First-principles data

formula; symmetry; case; theory; remark; direct NMP electron capture cross section, 300 K, charge state 0 [cm²]
beta-silicon nitride; P6_3/m; S replacing N, 3-fold Si-coordinated N site, mean distance 1.73 Å, total magnetic moment 1 μB for q = 0 and 0 μB for q = -1; r2SCAN + one-dimensional multiphonon theory with HSE06 coupling; "one charge is never the lowest (negative U); such values missed their lab check badly, and real capture can be far faster"; 5e-16